r²SCAN+rVV10 gives PtTe2F (C2/m) (calculated at 300 K) a lattice heat conductivity of 4.6 W/(m·K), an isotopically pure lattice thermal conductivity of 4.6 W/(m·K), a phonon thermal conductivity κ_ph in grains of size 100 nm of 3.4 W/(m·K), a lattice component of thermal diffusivity of 2.6 mm²/s, a volumetric heat capacity at constant volume of 1.74 MJ/(m³ K) and an anharmonic phonon linewidth as a percentage of phonon frequency (weighted by heat capacity) of 1.9. r²SCAN+rVV10 gives Ge5F12 (P21/c) a vibrational Helmholtz free energy at 50 K of 47 meV/atom, a vibrational Helmholtz free energy at 100 K of 44 meV/atom, a vibrational Helmholtz free energy at 200 K of 28 meV/atom, a vibrational Helmholtz free energy at 298 K of 3 meV/atom, a vibrational Helmholtz free energy at 600 K of -112 meV/atom and a vibrational Helmholtz free energy at 1000 K of -323 meV/atom. HSE06 with spin–orbit coupling predicts that electrons in cubic PbTiO3 (Pm-3m) has a Seebeck coefficient at 300 K and a carrier concentration of 1e+18 cm⁻³ of -678 μV/K, a Seebeck coefficient at 300 K and a carrier concentration of 1e+19 cm⁻³ of -480 μV/K, a Seebeck coefficient at 300 K and a carrier concentration of 1e+20 cm⁻³ of -282 μV/K and a Seebeck coefficient at 300 K and a carrier concentration of 1e+21 cm⁻³ of -95 μV/K. DFT-r2SCAN predicts that genthelvite (Zn4Be3Si3O12S) has a vibrational Helmholtz free energy at 50 K of 91 meV/atom, a vibrational Helmholtz free energy at 100 K of 90 meV/atom, a vibrational Helmholtz free energy at 200 K of 83 meV/atom, a vibrational Helmholtz free energy at 298 K of 71 meV/atom, a vibrational Helmholtz free energy at 600 K of 2 meV/atom and a vibrational Helmholtz free energy at 1000 K of -141 meV/atom. r²SCAN with spin–orbit coupling gives p-type conduction in CaO2 (I4/mmm) a Seebeck coefficient at 600 K and a carrier concentration of 1e+18 cm⁻³ of 813 μV/K, a Seebeck coefficient at 600 K and a carrier concentration of 1e+19 cm⁻³ of 615 μV/K, a Seebeck coefficient at 600 K and a carrier concentration of 1e+20 cm⁻³ of 417 μV/K and a Seebeck coefficient at 600 K and a carrier concentration of 1e+21 cm⁻³ of 223 μV/K. r²SCAN+rVV10 predicts that luzonite-type InGa3As4 has a mean linear CTE at 300 K of 6.1 ppm/K, a mean CLTE, 300 K to 1000 K of 6.6 ppm/K, a coefficient of thermal expansion at 300 K in the full quasiharmonic approximation of 6.3 ppm/K, a thermodynamic Gruneisen parameter (300 K) of 0.78, a (∂P/∂T)_V at 300 K of 1.3 MPa/K and a zero-point volume expansion of 0.35 % of volume. r²SCAN+rVV10 gives YAlSe3 (Pm) a maximum phonon frequency of 426 cm⁻¹, a highest zone-center longitudinal optical phonon frequency of 426 cm⁻¹, a DOS-weighted average phonon frequency ω_av of 176 cm⁻¹, a Debye characteristic temperature from the first moment of the phonon spectrum of 338 K, a maximum phonon gap of 67 cm⁻¹ and a vibrational energy at 0 K of 32.8 meV/atom. DFT-r2SCAN gives Nb10Si6C (P-31m) an avg. on-site spring constant k of Nb of 236 N/m, an avg. on-site spring constant k of Si of 191 N/m and an avg. on-site spring constant k of C of 215 N/m. DFT-r2SCAN predicts that MgAlON (Pca21) has an E_above_hull of 85 meV/atom, a cohesive energy of the solid of 5.45 eV/atom and a crystal density of 3.04 g cm⁻³. DFT-r2SCAN gives Sn2O(CN2) (Pccn) a minimum C–N interatomic distance of 1.22 angstrom and a minimum Sn–O interatomic distance of 2.11 angstrom. DFT-r2SCAN predicts that β-BeO (calculated at 600 K) has a third-order force as a percentage of the second-order force for classical thermal displacements of 18, a percent of heat-carrying phonon scattering due to four-phonon processes of 10 and an off-diagonal contribution to lattice thermal conductivity in percent of 1. r²SCAN and HSE06 gives K4CuV5O15Cl (P4) a high-frequency dielectric constant ε_∞ of 3.23, an ionic dielectric constant ε_ion of 6.60, a refractive index (RI) of 1.80, a refractive index anisotropy (Δn) of 0.229, a reflectivity below the band gap of 0.081 and an electronic polarisability of 43.5 Å³ per formula unit. DFT-r2SCAN predicts that Nd2O2Te (I4/mmm) has an ω_LO,max of 537 cm⁻¹. r²SCAN+rVV10 predicts that CsHgAsS3 (P21/c) has a maximum phonon frequency of 392 cm⁻¹, a highest zone-center longitudinal optical phonon frequency of 392 cm⁻¹, a DOS-weighted average phonon frequency ω_av of 157 cm⁻¹, a Debye characteristic temperature from the first moment of the phonon spectrum of 301 K, a maximum phonon gap of 39 cm⁻¹ and a vibrational energy at 0 K of 29.2 meV/atom. DFT-r2SCAN gives Tb3WO6(BO3) (P63) (remark: 4f levels left out) a calculated minimum direct band gap of 3.86 eV, a bandgap calculated with spin–orbit coupling (SOC) of 3.75 eV and a calculated direct band gap with SOC of 3.78 eV. DFT-r2SCAN gives MnSiN2 (Pna21) (calculated at 300 K) a lattice heat conductivity of 43 W/(m·K), an isotopically pure lattice thermal conductivity of 43 W/(m·K), a phonon thermal conductivity κ_ph in grains of size 100 nm of 11 W/(m·K), a lattice component of thermal diffusivity of 17 mm²/s, a volumetric heat capacity at constant volume of 2.50 MJ/(m³ K) and an anharmonic phonon linewidth as a percentage of phonon frequency (weighted by heat capacity) of 0.64. DFT-HSE06 predicts that the Se 3d5/2 core level of SeO2 (P42/mbc) has an electron binding energy with the valence band edge E_v taken as zero of 55.72 eV. DFT-r2SCAN predicts that anti-CdI2-type Ti2O (P-3m1) has a mean linear CTE at 300 K of 7.7 ppm/K, a mean CLTE, 300 K to 1000 K of 9.0 ppm/K, a coefficient of thermal expansion at 300 K in the full quasiharmonic approximation of 8.0 ppm/K, a thermal expansivity due to electrons of 0.1 ppm/K, a thermodynamic Gruneisen parameter (300 K) of 1.57 and a (∂P/∂T)_V at 300 K of 4.5 MPa/K. r²SCAN+rVV10 gives GeO (Pmn21) (at 300 K) a median phonon group velocity (heat-carrying modes, κ_max direction) of 2.6 km/s and a τ_median of heat carriers along the axis of largest κ of 10 ps. DFT-r2SCAN predicts that Sr2B2O5 (P21/c) (calculated at 600 K) has a lattice thermal conductivity along the a axis within a single 100 nm grain of 1.3 W/(m·K), a phonon thermal conductivity in the b direction inside one 100 nm grain of 1.3 W/(m·K) and a grain-interior phonon thermal conductivity parallel to c at 100 nm grain size of 1.1 W/(m·K). DFT-HSE06 gives Co3O2(BO3) (Pbam) a high-frequency dielectric constant ε_∞ of 4.81, a refractive index (RI) of 2.19, a refractive index anisotropy (Δn) of 0.128, a reflectivity below the band gap of 0.140 and an electronic polarisability of 11.1 Å³ per formula unit. r²SCAN with spin–orbit coupling gives electrons in LiMgVO4 (Cmcm) (remark: The electrons are so heavy that they may hop rather than move in bands, which the calculation assumes) a Seebeck coefficient at 300 K and a carrier concentration of 1e+18 cm⁻³ of -699 μV/K, a Seebeck coefficient at 300 K and a carrier concentration of 1e+19 cm⁻³ of -501 μV/K, a Seebeck coefficient at 300 K and a carrier concentration of 1e+20 cm⁻³ of -306 μV/K and a Seebeck coefficient at 300 K and a carrier concentration of 1e+21 cm⁻³ of -136 μV/K. DFT-r2SCAN gives BeSiAsP (I212121) (remark: without LO-TO splitting) a highest Γ-point phonon frequency of 572 cm⁻¹. DFT-r2SCAN gives InGaO3 (R-3) a most intense Raman peak of 660 cm⁻¹, a percent area of the most intense Raman band of 29, a scattering efficiency of the strongest Raman line of 47 ×10⁻⁹ per cm per sr, a combined scattering efficiency of all Raman-active modes of 160 ×10⁻⁹ per cm per sr and an orientationally averaged clamped-ion permittivity of 4.28.